Computed values

BiRhCa (100) [Pnma, no. 62], 14.6 Å film by DFT-HSE06 -> DOS within ~0.2 eV of E_F 0.390 states/eV per atom
PtSc₆Se₅ (010) [C2/m, no. 12], 11.5 Å film by DFT-HSE06 -> conduction band minimum below the vacuum level 2.83 eV
SiO2 [C2/c], Nb substituting for Si (site 1 of 2), 1 in 18 by PBEsol+SOC -> M_tot per cell 1 μB, maximum local spin moment 0.685 μB, maximum absolute local orbital moment 0.037 μB
Ti₄N₂PSb [P6̄m2, no. 187], neutral Sb(P) center, 32-atom cell, from the pure elements by TM (remark: doubtful: it includes the strain energy of another functional's geometry) -> E_form 2.09 eV
GaCoZr₄ (101) [P4/mcc, no. 124], 6.2 Å film by DFT-PBEsol -> surface energy per unit area 1.86 J/m²
PbIn₂HgCl₄ [C2/m, no. 12] by PET-OMat-S (machine-learned potential) -> softest optical mode frequency at q = 0 (negative if unstable) 15.46 cm⁻¹
γ-MoCuO₄ by DFT-HSE06 (remark: doubtful: the run may have ended in a false, metastable or unconverged electronic or spin state) -> computed max. energy gap near E_F 3.288 eV, computed E_LUMO − E_HOMO 3.288 eV
PbSnTi₄Ta₂ [C2, no. 5] by DFT-HSE06 (remark: doubtful: it includes the strain energy of another functional's geometry) -> mixing energy relative to Ti₆SnPb and Ta₆SnPb in the F4132 structure 8.280 meV per atom